We ran r2SCAN+rVV10 on a Ni atom (bonded to 6 C, and to Si and Co of the surface) of intact adsorbed NiCp2 on bare CoSi2(111), ending in a Si-Co-Si trilayer (coverage 0.91 per nm²) (remark: partly dissociated, with a bond stretched by over 18%) and found that its shortest Ni-C bond distance is 2.05 Å, its length of the longest nickel–carbon bond is 2.16 Å, its Ni–Si(surf) bond length is 2.30 Å, its Ni–Co(surf) bond length is 2.77 Å and its height above the topmost non-hydrogen atom of the adsorbate-free surface is 2.0 Å.